Computed values

formula	space group	theory	result
BaSrFe4O8	P-31m, trigonal	r²SCAN+U	G 35 GPa; Young's modulus 93 GPa
Sr2Ca(BO3)2	C2/c	HSE06	V/N 13 Å³ per atom